At the r²SCAN level, near-interface O interstitial in the o-Hf$_{0.5}$Zr$_{0.5}$O$_{2}$(100)/a-SiO$_{2}$ stack (depth of 1.0 Å in amorphous SiO$_{2}$ from interface 2, 1 O neighbor(s) in charge state +2, 1 Hf and 1 Si neighbor(s) in charge state -2) (remark: one site in one model; shallow levels aren't counted; includes a wider rearrangement of the stack; the defect moves or rebonds away from this site; its depth differs with its charge) shows a stable charge state with the Fermi level at the VBM of orthorhombic Hf$_{0.5}$Zr$_{0.5}$O$_{2}$ of 2 e and a stable charge q for E$_{F}$ at the CBM of orthorhombic Hf$_{0.5}$Zr$_{0.5}$O$_{2}$ of -2 e.

At the PBEsol on rescaled r2SCAN geometries level, He$_\text{i}$ diffusion in CoAl [Pm-3m] (remark: not checked against measurements; run without spin, though r2SCAN would give the crystal moments; the barrier differs much at the rougher settings that chose the path) shows an activation barrier for 3D migration neglecting zero-point vibrational energy of 0.32 eV and an energy barrier to diffusion in 3D with zero-point vibrational energy from r2SCAN of 0.30 eV.

At the r²SCAN level, a free-standing [100] nanowire (d = 1.71 nm) of NbP [I4$_{1}$md] (48 atoms per unit cell, composition Nb$_{24}$P$_{24}$, T = 300 K, transport along the wire axis, projected onto atomic spheres) (remark: magnetic here, unlike the bulk, perhaps spuriously) shows a relative contribution of under-coordinated atoms to the ballistic conductance of 67.0 %.

At the RPBE ΔSCF on r2SCAN+rVV10 geometries level, a Si atom (bonded to 2 O and 2 C) of intact adsorbed SiMe2(OMe)2 on bare Cu(111) surface (adsorption density 1.14 nm⁻²) (remark: its lab check passed, but had no case like this; the hole is probably overscreened in this small cell) shows a Si 2p3/2 binding energy (referenced to the Fermi level, calibrated to one measured line) of 102.25 eV.

According to LAK on r2SCAN geometries, an O atom (of a hydroxyl; neighbours Zn at 1.91 Å (which has 4 O), Zn at 2.03 Å (4 O), Zn at 2.19 Å (5 O); H at 1.027 Å; 1.03 Å from the defect) at interstitial H (charge -1; as a hydroxyl; nearest metals Zn at 2.2 Å, Zn at 2.4 Å, Zn at 2.5 Å, Zn at 2.6 Å and Zn at 2.7 Å) in gallium zinc oxide (amorphous, 1 Ga per 2 Zn) (remark: such values missed their lab check; a learned potential made the glass; metals trap two of the electrons, and in HSE06 such forms are almost never as stable as charge +1; includes a lasting rearrangement of the glass) has a ¹⁷O QCC (C_Q) of 3.98 MHz and a quadrupolar asymmetry parameter η$_{Q}$ of 0.49.

At the PW6B95-D3(BJ)//ωB97X-D3(BJ) level, the silyl-transfer reaction CrO$_{2}$Cl$_{2}$ + SiH$_{2}$Cl$_{2}$ → CrO$_{2}$(SiHCl$_{2}$)Cl + HCl in the gas phase (remark: not checked against measurements; a species has a lower, rearranged form) shows an enthalpy of reaction at 298 K of 38.1 kJ/mol.

According to ωB97M-V//r2SCAN+rVV10, InMe3 adsorbed on bare Ge(111), with adatoms and rest atoms (2×2) (coverage 0.60 per nm², reacted: split into InC2H6 (on Ge) and CH3 (on Ge), 1 In-C bond opened) (remark: the same calculation in r2SCAN+rVV10 missed its lab check; other products may be lower) has a reaction energy for chemisorption from the gas, with reaction at the surface (negative = exothermic) of -2.35 eV.

According to r2SCAN+rVV10, the reaction La(Me2amd)* + Cl* + H(Me2amd)(g) → La(Me2amd)2* + HCl(g) (Me2amd = N,N'-dimethylacetamidinate) at a top La atom (originally bonded to 8 Cl) on LaCl3(10-10) (1.96 nm² cell) (remark: not checked against measurements) has a reaction energy of the ligand uptake step of 0.53 eV.

At the optB88-vdW//rev-vdW-DF2 level, the reaction CH3NH* → CH3* + NH* on Al-terminated NiAl(100) (remark: not checked against measurements) shows a reaction energy for separately adsorbed reactants and products of -0.52 eV.

At the rev-vdW-DF2//r2SCAN+rVV10 level, CO on GaN(0001) with F:top-Ga = 3:4 (molecular adsorption, coverage 0.95 nm⁻²) (remark: not checked against measurements; the slab has an unscreened polarization field) shows an E$_{slab}$+ads − E$_{slab}$ − E$_{ads}$,free of -0.81 eV.

According to ωB97M-V/C-PCM//B3LYP-D4, F⁻-induced Si–Ge bond scission in the SiGe model cluster SiF$_{3}$-Ge(SiH$_{3}$)$_{3}$ in water (with 3 extra explicit water molecules and 1 M etchant, via an associative route other than the lowest route identified) (remark: this method missed its lab check; rough, as a constrained structure stands in for a saddle; ωB97M-V's barriers for Ge and SiGe are far above those from measured etch rates) has a free energy of activation ΔG$_{act}$ (25 °C, max. rise from reactants or any prior minimum) of 36.2 kJ/mol.

At the r²SCAN level, Rh solute in TiSi [Pnma] (chemical potentials bounded by the elemental phases or spontaneous vacancy formation, competing compounds not considered) (remark: not checked against measurements) shows an activation energy for interstitial diffusion at equilibrium under Ti-rich conditions, referenced to the most stable site of 4.73 eV and an activation energy for interstitial diffusion at equilibrium under Si-rich conditions, referenced to the most stable site of 4.26 eV.

At the ωB97M-V//ωB97X-D3(BJ) level, the gas-phase ion-pair formation e⁻ + Pt(MeCp)Me2(NH2) → Pt(MeCp)Me(NH2)⁺ + CH3⁻ + e⁻ (remark: not checked against measurements) shows a reaction threshold energy from thermochemistry at 0 K of 8.12 eV.

At the PBEsol on r2SCAN+rVV10 geometries level, the short-circuited TiN(111)/Pca2_1-Hf$_{0.5}$Zr$_{0.5}$O$_{2}$(001)/TiN(111) heterostructure with each electrode terminated by its Ti plane (8 cation planes thick, ordered alloy, rock-salt TiN strained to fit the film, abrupt single-domain model, polarization counted from cubic fluorite, polarized from bottom to top, with one added H atom between cation planes 4 and 5 from the bottom, one per 79 Å², neutral cell) (remark: not checked against measurements; the film became distorted at an interface) shows a defect formation energy of the additional H, from H$_{2}$ at 0 K, without corrections of 1.80 eV.

According to LAK on r2SCAN geometries, an O atom (bonded to 1 In and 2 Ga at 1.84 to 2.05 Å) in indium gallium oxide (amorphous, 1 In per 1 Ga) (quenched structure 8, no defects) (remark: such values missed their lab check; a learned potential made the glass) has a ¹⁷O QCC (C_Q) of 4.87 MHz.

At the RPBE//rev-vdW-DF2 level, CHOH adsorbed on Rh(111) precovered with 1.3 (Cp) per nm² (1.57 nm² cell) (remark: the same calculation in rev-vdW-DF2 missed its lab check on clean surfaces; the clean surface's cell may differ in width) shows a ΔE$_{ads}$ relative to the clean surface (positive = weaker adsorption) of 0.02 eV.

At the HSE06 on r2SCAN geometries level, an In atom (neighbours O at 2.10, 2.10, 2.22, 2.23, 2.23 and 2.24 Å; nearest metal Ga at 3.02 Å; 5.2 Å from the defect) at an O vacancy holding one H (charge 0; as H on metal; the missing O was bonded to 1 In, 1 Ga and 1 Zn; nearest metals In at 2.1 Å, Zn at 2.1 Å, Ga at 3.0 Å, Ga at 3.5 Å and Zn at 3.7 Å) in amorphous InGaZnO4 of low density (4.75 g/cm³) (remark: not checked against measurements; a learned potential made the glass; this method's Ga and In couplings were 30 to 70% too small in two measured radicals; the isotropic part lacks core polarization; this form is never the stable one in HSE06) shows an isotropic hyperfine parameter a for In-115 of 65.7 MHz, a ¹¹⁵In A-tensor principal value (smallest by absolute value) of 62.3 MHz, a second-strongest principal hyperfine coupling to the indium-115 nucleus of 62.9 MHz and a ¹¹⁵In hyperfine coupling tensor principal component (largest in magnitude) of 71.8 MHz.

At the binary-encounter-Bethe (BEB) theory on G0W0 levels//ωB97X-D3(BJ) level, gaseous ZnCl(StBu) (name: (tert-butanethiolato)chlorozinc) (remark: not checked against measurements) shows a peak position of the electron-impact ionization cross section of 72 eV.

According to DD-PBE0 on HSE06 geometries, substitutional Au on the Si site in 3C-SiC (3C polytype, charge +2, spin 1/2, about C3v symmetry, nucleus: Si with 4 C at 1.88 to 1.89 Å, 3.43 Å from the atom with the most spin, mean of 3 alike) has a Voronoi spin population of the atom of -0.001 electrons.

At the DD-r2SCAN level, substitutional Se paired with substitutional In in c-Si (total magnetization (μB): 0 for q = +1, 1 for q = 0) (remark: from an extrapolated curve; such barriers missed their lab check, and real ones can be far lower) shows a classical thermal barrier for electron capture from the 1D configuration-coordinate model, starting charge state +1 of 0.30 eV.

According to r2SCAN with semicore states, an O atom (bonded to 1 In and 2 Ga at 1.91 to 2.15 Å) in amorphous In-Ga-Zn-O (In:Ga:Zn = 1:2:1) (quenched structure 8, no defects) (remark: such values missed their lab check; a learned potential made the glass) has a ¹⁷O QCC (C_Q) of 6.79 MHz.

According to r²SCAN, V_O near the interface of SiO$_{2}$ on Si$_{0.5}$Ge$_{0.5}$(001), Si$_{0.5}$Ge$_{0.5}$ lattice-matched in plane to Si (0.9 Å into the Si0.5Ge0.5 from interface 1, total charge 0, reaction: Si-Si + H2O → Si-OH + H-Si) (remark: one path at one site in one model; the bonds that change differ from those named; not checked against measurements) has a back-reaction barrier, E$_{b}$,rev of 1.52 eV.

At the B3LYP-D4/C-PCM level, the second intermediate in the aqueous cleavage of the Si-Si bond of SiF3-SiH2PH2 (a cluster model of phosphorus-doped silicon) by HF2⁻ (3 further explicit waters, etchant at 1 mol/L, associative path; at this point: adduct) shows a silicon–silicon separation along the bond to the leaving group of 2.398 Å.

At the r2SCAN-D4//ωB97X-D3(BJ) level, the gas-phase ion-pair formation e⁻ + Zr(SiH3)(NMe2)3 → Zr(NMe2)3⁺ + SiH3⁻ + e⁻ (remark: not checked against measurements) shows a reaction threshold energy from thermochemistry at 0 K of 6.57 eV.